Simulation summary

When amorphous Si50Ba35Ti15 oxide is calculated with r2SCAN with HSE06's shift (remark: a learned potential made the glass), the calculated Tauc bandgap Eg is 4.44 eV and the n(633 nm) is 1.719.